Computed values

Calculations on the etch step (*NH)SiF(CH3)2 + HCl(g) → *NH2 + SiClF(CH3)2(g) (HCl breaking the last Si-N back bond) on α-cristobalite SiO2(101) at a single-silanol coverage of 4.9 groups/nm² (1.63 nm² supercell) with HSE06-D3(BJ)//r2SCAN+rVV10 yield a computed HOMO–LUMO gap of the thin slab before the step, including surface states of 6.88 eV, a vacuum-referenced highest occupied eigenvalue of the slab prior to the step of -7.91 eV, a LUMO level of the slab before the etch step (E_vac = 0) of -1.03 eV, a computed HOMO–LUMO gap of the thin slab after the step (including surface states, any gaseous product removed) of 6.97 eV, a highest occupied eigenvalue of the reacted slab, referenced to the vacuum level, with no gas-phase products present of -8.26 eV and an E_LUMO − E_vac of the slab (after the step, any gaseous product desorbed) of -1.28 eV.